Computed values

formula & symmetry & functional & remark & result \\
\hline
α-MoO₃ & Pnma & DFT-PBEsol & - & directional harmonic mean hole mass ⟨1/m_h*⟩⁻¹ 1.627 mₑ \\
InN₂Sc & I4₁/amd & DFT (LDA) & - & directional harmonic mean hole mass ⟨1/m_h*⟩⁻¹ 0.502 mₑ \\
HfO₄Si & I4̄m2 & DFT-r2SCAN & doubtful & directional harmonic mean hole mass ⟨1/m_h*⟩⁻¹ 4.073 mₑ \\
2H-I₂Pb & - & PBE+D3(BJ) & - & directional harmonic mean hole mass ⟨1/m_h*⟩⁻¹ 0.680 mₑ \\
Ga3Sc2AlP5N & P31m & DFT-PBEsol & doubtful: the gap is so narrow that the bands may be inverted & directional harmonic mean hole mass ⟨1/m_h*⟩⁻¹ 2.894 mₑ \\
SiCO4 & C2221 & DFT-PBEsol & - & directional harmonic mean hole mass ⟨1/m_h*⟩⁻¹ 1.930 mₑ \\
Al₄As₃P & P4̄3m & DFT-PBE & - & directional harmonic mean hole mass ⟨1/m_h*⟩⁻¹ 0.255 mₑ; G_VRH 41.58 GPa; E_VRH 104.4 GPa; elastic tensor component C11 109.2 GPa; elastic tensor component C12 51.98 GPa; elastic tensor component C44 53.43 GPa \\
KNaNbO₆Ta & R3m & mBJ & doubtful & directional harmonic mean hole mass ⟨1/m_h*⟩⁻¹ 2.286 mₑ \\